Calculated properties

formula  space group  system  theory  remark  net p spin on the atom (in its PAW sphere) [electrons]
theta-Al2O3  -  Ga_Al–F_O, charge 0, spin 1/2, on the Al site with 4 O at a mean 1.77 Å and the O site with 3 Al at a mean 1.83 Å, about Cs symmetry, nucleus: O with 2 Al at 1.74 to 1.82 Å and 1 Ga at 1.87 Å, 1.87 Å from the atom with the most spin, mean of 2 alike  DFT-HSE06  this charge is never the stable one  0.051
β-Ga2O3  -  point defect Ag_Ga, charge +1, spin 1/2, on the Ga site with 6 O at a mean 2.00 Å, about C1 symmetry, nucleus: O with 3 Ga at 1.87 to 2.04 Å and 1 Ag at 2.22 Å, 4.36 Å from the atom with the most spin  DFT-HSE06  -  0.149
c-BN  -  point defect Mn_B, charge 0, spin 2, about D2d symmetry, nucleus: N with 4 B at 1.54 to 1.57 Å, 3.99 Å from the atom with the most spin, mean of 4 alike  DFT-HSE06  the ground state is unsure  0.005
ordered Hf0.5Zr0.5O2  Pc, monoclinic  point defect S_O, polar orthorhombic phase, Hf and Zr in alternate (001) planes, charge +3, spin 1/2, on the O site with 2 Hf and 1 Zr at a mean 2.11 Å, about C1 symmetry, nucleus: O with 1 S at 1.64 Å, 2 Hf at 2.22 to 2.31 Å and 1 Zr at 2.53 Å, 1.64 Å from the atom with the most spin  DFT-HSE06  this charge is never the stable one  0.032
monoclinic HfO2  P21/c  Ca on Hf's site next to N on O's site, charge -2, spin 1/2, on the O site with 4 Hf at a mean 2.20 Å, about C1 symmetry, nucleus: N with 3 Hf at 2.14 to 2.19 Å and 1 Ca at 2.48 Å, part of the defect and with the most spin  DFT-HSE06  -  0.525
monoclinic ZrO2  -  Ta_Zr–Hf_Zr, charge 0, spin 1/2, about C1 symmetry, nucleus: O with 1 Ta at 2.01 Å and 2 Zr at 2.10 to 2.16 Å, 2.01 Å from the atom with the most spin  DFT-HSE06  -  -0.003
AlN  -  Si_Al–Ge_Al, charge -1, spin 1/2, about Cs symmetry, nucleus: N with 4 Al at 1.87 to 1.91 Å, 3.39 Å from the atom with the most spin, mean of 2 alike  DFT-HSE06  this charge is never the stable one  0.012
alpha-quartz SiO2  P3221  Zr on Si's site next to interstitial Cu, charge +2, spin 1/2, about C1 symmetry, nucleus: O with 1 Si at 1.65 Å, 1 Zr at 2.03 Å and 1 Cu at 2.05 Å, 2.05 Å from the atom with the most spin  DFT-HSE06  -  0.052